the surface reaction NbI₅* → NbI₄* + I* on silicon-terminated NbSi₂(101̄2) precovered with 3.3 N(CH₃)₂/nm² (slab area 1.53 × 10⁻¹⁴ cm² per cell) was studied in harmonic transition-state theory on RPBE//rev-vdW-DF2 (remark: the barrier may be too high, as the path starts above the reactants' lowest state; the saddle has no imaginary mode on a rigid slab; the surface itself rearranges; the layer rearranges into a higher form than its reference, and a lower one may exist; the search may have missed a lower arrangement of the layer; may be too fast, as any rise to the separated fragments isn't counted), where its log10 of the reaction probability per collision from the gas (300 °C, if the layer doesn't block it) equals -20.8. the reaction N2H4* → 2 NH2* on Ru(10-15) precovered with 1.8 PhEt per nm² (1.69 nm² cell, PhEt: ethylbenzene) was studied in harmonic transition-state theory on r2SCAN+rVV10//rev-vdW-DF2 (remark: the same calculation in rev-vdW-DF2 missed its lab check on clean surfaces' barriers; any barrier to entering the layer is left out), where its log10 of the reaction probability per collision from the gas (300 °C, if the layer doesn't block it) equals 0.0. the surface reaction MoI₄_ad → MoI₃_ad + I_ad on Si-terminated MoSi₂(112) (tetragonal phase) in the presence of 7.3 coadsorbed H per nm² (slab area 1.24 × 10⁻¹⁴ cm² per cell) was studied in harmonic transition-state theory on RPBE//rev-vdW-DF2 (remark: the surface itself rearranges; the layer rearranges into a higher form than its reference, and a lower one may exist; may be too fast, as any rise to the separated fragments isn't counted), where its log10 of the reaction probability per collision from the gas (300 °C, if the layer doesn't block it) equals -8.7. Within harmonic transition-state theory on rev-vdW-DF2, the reaction Rh(acac)(cod)* → Rh(CH3C(O)CHC(CH2)O)(cod)* + H* on Rh(211) precovered with 5.6 Al per nm² (1.78 nm² cell, acac: acetylacetonate, cod: 1,5-cyclooctadiene) (remark: this method missed its lab check on clean surfaces' barriers; may be too fast, as any rise to the separated fragments isn't counted) is found to have a log10 of the reaction probability per collision from the gas (300 °C) of 0.0. the reaction SiH3Cl* → SiH3* + Cl* on Si-terminated CoSi2(111) precovered with 2.7 Me-amd per nm² (1.49 nm² cell, Me-amd: N,N'-dimethylacetamidinate) was studied in harmonic transition-state theory on RPBE//rev-vdW-DF2 (remark: the layer has a lower arrangement that the search missed; any barrier to entering the layer is left out; the saddle is mainly another motion than the bond's breaking), where its log10 of the reaction probability per collision from the gas (300 °C, if the layer doesn't block it) equals -19.4. Within harmonic transition-state theory on r2SCAN+rVV10//rev-vdW-DF2, the reaction MoBr4* → MoBr3* + Br* on Mo(110) precovered with 10.7 CO per nm² (1.12 nm² cell) (remark: the same calculation in rev-vdW-DF2 missed its lab check on clean surfaces' barriers; any barrier to entering the layer is left out; may be too fast, as any rise to the separated fragments isn't counted) is found to have a log10 of the reaction probability per collision from the gas (300 °C, if the layer doesn't block it) of 0.0. the reaction Ti(N(CH3)2)2Cl2* → Ti(CH3NCH2)(N(CH3)2)Cl2* + H* on Al-terminated Al3Ti(110) precovered with 17.1 H per nm² (slab area 1.4 × 10⁻¹⁴ cm² per cell) was studied in harmonic transition-state theory on RPBE//rev-vdW-DF2 (remark: the barrier may be far too high, as the path may not begin at the reactant's lowest pose; the layer rearranges into a higher form than its reference, and a lower one may exist; the search may have missed a lower arrangement of the layer; the barrier may be too low, as DFT didn't follow the whole path; may be too fast, as any rise to the separated fragments isn't counted), where its log10 of the reaction probability per collision from the gas (300 °C, if the layer doesn't block it) equals -23.4. Within harmonic transition-state theory on RPBE//rev-vdW-DF2, decomposition of AlI₃* to AlI₂* + I* on Al/Sc-terminated Al₃Sc(111) preloaded with 3.0 (Cp)/nm² (slab area 2.03 × 10⁻¹⁴ cm² per cell) (remark: may include a further rebuilding of the surface; any barrier to entering the layer is left out; may be too fast, as any rise to the separated fragments isn't counted) is found to have a log10 of the reaction probability per collision from the gas (300 °C, if the layer doesn't block it) of -8.3. Within harmonic transition-state theory on optB88-vdW//rev-vdW-DF2, the reaction Ir(C2H4)2(Cp)* → Ir(C2H4)(Cp)* + C2H4* on Ir(211) (remark: the same calculation in rev-vdW-DF2 missed its lab check on barriers; it probably has a faster way to split; only an estimate, as no saddle converged; further bonds break past the saddle) is found to have a log10 of the reaction probability per collision from the gas (300 °C) of 0.0. Within harmonic transition-state theory on optB88-vdW//rev-vdW-DF2, the reaction Al(C2H5)3* → Al(C2H5)2* + C2H5* on Al-terminated Al3Ta(110) precovered with 5.7 Br per nm² (1.4 nm² cell) (remark: the same calculation in rev-vdW-DF2 missed its lab check on clean surfaces' barriers; the barrier may be far too high, as the path may not begin at the reactant's lowest pose; the layer rearranges into a higher form than its reference, and a lower one may exist; any barrier to entering the layer is left out; only an estimate, as no saddle converged; may be too fast, as any rise to the separated fragments isn't counted) is found to have a log10 of the reaction probability per collision from the gas (300 °C, if the layer doesn't block it) of 0.0. the reaction SiH3N(CH3)2* → SiH2N(CH3)2* + H* on Si-terminated tetragonal WSi2(112) precovered with 8.0 Cl per nm² (1.24 nm² cell) was studied in harmonic transition-state theory on rev-vdW-DF2 (remark: this method missed its lab check on clean surfaces' barriers; the layer has a lower arrangement that the search missed; the surface itself rearranges; may include a further rebuilding of the surface; may be too fast, as any rise to the separated fragments isn't counted), where its log10 of the reaction probability per collision from the gas (300 °C, if the layer doesn't block it) equals -14.6. the reaction SiH4* → SiH3* + H* on Si-terminated MnP-type RhSi(011) (axes b < a < c) precovered with 4.4 PF3 per nm² (slab area 1.58 × 10⁻¹⁴ cm² per cell) was studied in harmonic transition-state theory on optB88-vdW//rev-vdW-DF2 (remark: the same calculation in rev-vdW-DF2 missed its lab check on clean surfaces' barriers; any barrier to entering the layer is left out; no saddle was found on the path), where its log10 of the reaction probability per collision from the gas (300 °C, if the layer doesn't block it) equals -0.6.